{"formula": "Er₅Al", "sg": "C2/m", "xc": "r2SCAN+rVV10", "remark": "4f moments left out", "net moment [μB/atom]": 0.0}
{"formula": "KCa₂Nb₃O₁₀ (potassium calcium niobate)", "sg": "P2₁/m", "xc": "HSE06", "net moment [μB/atom]": 0.0}
{"formula": "Cu2CdGeSeS3", "sg": "Cm", "xc": "HSE06", "net moment [μB/atom]": 0.0}
{"formula": "LaNiCuSn₂", "sg": "P4/nmm", "xc": "r2SCAN", "net moment [μB/atom]": 0.0}
{"formula": "Ba₂La₂O₅", "sg": "Pbam", "xc": "r2SCAN", "net moment [μB/atom]": 0.0}
{"formula": "AgZnInSe3", "sg": "C2221", "xc": "r2SCAN+rVV10", "net moment [μB/atom]": 0.0}
{"formula": "CaSn₄Te₅", "sg": "Immm", "xc": "r2SCAN+rVV10", "net moment [μB/atom]": 0.0}
{"formula": "pseudobrookite cobalt dititanate", "xc": "PBEsol", "net moment [μB/atom]": 0.0}
{"formula": "LaPt3Si", "sg": "P4mm", "xc": "r2SCAN", "net moment [μB/atom]": 0.0}
{"formula": "MgAlCrS₄", "sg": "Pnma", "xc": "r2SCAN+rVV10", "remark": "the magnetic order is undecided", "net moment [μB/atom]": 0.4}
{"formula": "Cu₂CdSiSeS₃", "sg": "Pmn2₁", "xc": "r2SCAN", "net moment [μB/atom]": 0.0}
{"formula": "Sb₂OSe₂", "sg": "C2/m", "xc": "HSE06+D3", "net moment [μB/atom]": 0.0}
{"formula": "L12 triiron aluminide", "sg": "Pm-3m", "xc": "r2SCAN", "net moment [μB/atom]": 1.8, "experiment": "Fe3Al (Fm-3m): saturation moment per atom 1.3 μB"}
{"formula": "Ti₅NbC₅", "sg": "Cm", "xc": "r2SCAN+rVV10", "net moment [μB/atom]": 0.0}
{"formula": "ZnAlAsSe", "sg": "Cc", "xc": "r2SCAN+rVV10", "net moment [μB/atom]": 0.0}
{"formula": "Rb₄As₃", "sg": "Cmcm", "xc": "r2SCAN+rVV10", "net moment [μB/atom]": 0.0}
{"formula": "YbAgSi", "sg": "P-62m", "xc": "r2SCAN", "remark": "the magnetic order is undecided", "net moment [μB/atom]": 0.2}
{"formula": "Pb₃SnTe₄", "sg": "Pm-3m", "xc": "r2SCAN+rVV10", "net moment [μB/atom]": 0.0}
{"formula": "Ruddlesden-Popper Ba₃Zr₂S₇", "sg": "I4/mmm", "xc": "r2SCAN", "net moment [μB/atom]": 0.0}
{"formula": "Lu₂CdO₄", "sg": "Fd-3m", "xc": "r2SCAN", "net moment [μB/atom]": 0.0}
{"formula": "Sr3Ni4As4", "sg": "Immm", "xc": "r2SCAN", "net moment [μB/atom]": 0.0}
{"formula": "BiRhO3", "sg": "Pnma", "xc": "r2SCAN+rVV10", "net moment [μB/atom]": 0.0}
{"formula": "monoclinic barium bismuth oxide", "sg": "C2/m", "xc": "r2SCAN", "net moment [μB/atom]": 0.0}
{"formula": "La3CSb", "sg": "P63/mmc", "xc": "r2SCAN", "net moment [μB/atom]": 0.2}